| formula | space group | system | theory | avg. distance from Sn to its 6 NNs [Å] |
|---|---|---|---|---|
| TiSnO4 | Cmmm | 1 + 1 superlattice | GGA-PBEsol | 2.061 |